formula & space group & case & method & remark & result \\
\hline
GaInZnO4 & R3m & substitutional La on the Zn site (La_Zn) & HSE06 hybrid DFT & - & d_min(La–O), q = +1 2.20 Å; off-centre displacement of the La atom at charge +1 0.11 Å \\
anatase TiO2 & I41/amd & La on Ti's site & r2SCAN meta-GGA & - & d_min(La–O), q = +3 2.19 Å; off-centre displacement of the La atom at charge +3 0.60 Å; d_min(La–O), q = -1 2.19 Å; off-centre displacement of the La atom at charge -1 0.10 Å \\
Al2MgO4 spinel & Fd-3m & substitutional La on the Al site (La_Al) & r2SCAN meta-GGA & this charge state isn't settled & d_min(La–O), q = -1 2.31 Å; off-centre displacement of the La atom at charge -1 0.01 Å \\
rhombohedral YOF & R-3m & La on Y's site & HSE06 hybrid DFT & this charge state isn't settled & d_min(La–O), q = -2 2.36 Å; off-centre displacement of the La atom at charge -2 0.11 Å \\
alpha-quartz GeO2 & - & substitutional La on the Ge site (La_Ge) & DD-RSH-CAM & this charge state isn't settled & d_min(La–O), q = +3 2.14 Å; off-centre displacement of the La atom at charge +3 2.05 Å; d_min(La–O), q = +2 2.17 Å; off-centre displacement of the La atom at charge +2 1.56 Å; d_min(La–O), q = 0 2.16 Å; off-centre displacement of the La atom at charge 0 0.29 Å \\
sinoite (Si2ON2) & - & substitutional La on the Si site (La_Si) & r2SCAN meta-GGA & - & d_min(La–O), q = -3 2.18 Å; off-centre displacement of the La atom at charge -3 0.89 Å \\
tausonite (TiSrO3) & - & substitutional La on the Ti site (La_Ti) & r2SCAN meta-GGA & - & d_min(La–O), q = +1 2.21 Å; off-centre displacement of the La atom at charge +1 0.43 Å; d_min(La–O), q = -1 2.22 Å; off-centre displacement of the La atom at charge -1 0.02 Å \\
baddeleyite (ZrO2) & - & substitutional La on the Zr site (La_Zr) & r2SCAN meta-GGA & - & d_min(La–O), q = 0 2.25 Å; off-centre displacement of the La atom at charge 0 0.19 Å \\
alpha-Al2O3 & - & substitutional La on the Al site (La_Al) & DD-RSH-CAM & - & d_min(La–O), q = +4 2.17 Å; off-centre displacement of the La atom at charge +4 0.66 Å; d_min(La–O), q = +2 2.15 Å; off-centre displacement of the La atom at charge +2 0.54 Å; d_min(La–O), q = +1 2.14 Å; off-centre displacement of the La atom at charge +1 0.54 Å \\